bare NiSi(010), in the setting Pnma, whose b is the shortest axis, Cl atom (in Cl2Sn; bonded to Sn, and to 2 Ni of the surface) of reacted SnCl4 (split into Cl2Sn (on Ni and Si) and 2 × Cl (on Si)), coverage 0.89 per nm² by r2SCAN+rVV10 (remark: the thin slab distorts; the surface is metastable, as it has a lower form; other products may be lower) => d(Cl–Sn) 2.68 angstrom, shortest Cl–Ni bond length to the surface 2.39 angstrom, longest Cl–Ni bond length to the surface 2.54 angstrom, height along the surface normal, measured from the adsorbate-free slab's topmost heavy atom 2.1 angstrom